* bulk GaN (P63mc) in which tellurium occupies 2.78% of the nitrogen positions (impurity density 1.2×10²¹ cm⁻³), periodically doped with neutral impurities, r2SCAN cell parameters from before doping, excluding SOC: LAK on r2SCAN geometries (remark: the same calculation in HSE06 missed its lab check) electron optical effective mass 0.476 m_0, unscreened plasma energy ħω_p 1.88 eV
* interstitial O in a-InGaZnO4 at a reduced density of 5.24 g/cm³, site whose relaxed q = 0 state is a peroxy group, bonds in Å: first O to Ga 1.93 and In 2.28, second O to Zn 1.96 and In 2.22: HSE06 hybrid DFT (remark: a learned potential made the glass; not checked against measurements, and a related check on crystals missed; one site in one model) (0/2-) charge transition level above the VBM 1.54 eV
* perovskite (SrTiO3)_4 cell with 1 O missing and In occupying 2 of the Ti positions, most stable configuration found, fully relaxed, monoclinic Cm, pseudocubic a ≤ b ≤ c: GGA-PBEsol (remark: not checked against measurements) length of lattice vector a 3.966 Å, b 4.048 Å, unit-cell edge length c 4.086 Å, volume per f.u. 65.56 Å^3, average cation–anion–cation bond angle between linked octahedra 157.4 degrees, max. cell-angle deviation from 90° 2.0 degrees
* a-Al2O3 (7.2 OH/nm²), bis(cyclopentadienyl)ruthenium adsorbed, A = 1.11 nm², P = 10 Pa: transition-state theory on HSE06-D3(BJ)//r2SCAN+rVV10 (remark: not checked against measurements; one patch of a glass that a learned potential made; the slab has a lower form) log10 θeq of the intact molecule at 250 °C, neglecting reactions -3.8
* gas-phase abstraction Ir(acac)(cod) + H → Ir(CH3C(O)CHC(CH2)O)(cod) + H2, acac: acetylacetonate, cod: 1,5-cyclooctadiene: ωB97X-D3(BJ) reacting C-H bond length in reactant 1 1.10 Å, Mayer bond order of the reacting C-H bond in the first reactant 0.95, atomic charge of Ir in the first reactant from Hirshfeld population analysis 0.20 e, reaction-centre C charge in the first reactant by Hirshfeld partitioning -0.11 e
* gaseous IrH(CO)4, name: tetracarbonylhydridoiridium: ωB97M-V//ωB97X-D3(BJ) (remark: not checked against measurements) vertical IE 8.99 eV, first adiabatic ionization energy 8.08 eV, adiabatic electron affinity 0.46 eV, E(neutral) − E(anion) at the anion's equilibrium geometry 1.67 eV
* a-In–Ga–Zn–O with cation ratio In:Ga:Zn = 1:3:2, In atom (with a share of the trapped electrons; neighbours O at 2.27, 2.31, 2.38 and 2.49 Å; nearest metal Ga at 2.88 Å; 3.28 Å from the defect) at an O vacancy holding one H (charge -1; as H on metal; the missing O was bonded to 3 Ga and 1 Zn; nearest metals Ga at 2.0 Å, Ga at 2.2 Å, Ga at 2.4 Å, Zn at 2.4 Å and Ga at 3.0 Å): LAK ΔSCF on r2SCAN geometries (remark: not checked against measurements; a learned potential made the glass; it may ionize in a larger cell; metals trap two of the electrons, and in HSE06 such forms are almost never as stable as charge +1; includes a lasting rearrangement of the glass; without the cell's charged background, about 0.2 eV higher per unit of positive charge) In 3d chemical shift in binding energy, referenced to the average of all In sites in the defect-free film -0.70 eV
* α-quartz SiO2 [P3221], Sc on Si's site, in its lowest form at each charge: HSEsol (remark: the supercell may bias an open shell's anisotropy; not checked against measurements) slope of the defect formation energy versus biaxial strain in the (001) plane (tensile positive) for charge state 0 -92 meV/%, dE_f/dε for uniaxial stress ∥ [100] (ε > 0 in tension, q = 0, min. over orientations) -67 meV/%, strain derivative of the defect formation energy for uniaxial stress along [100] (tensile strain positive), charge state 0, maximum over defect orientations 12 meV/%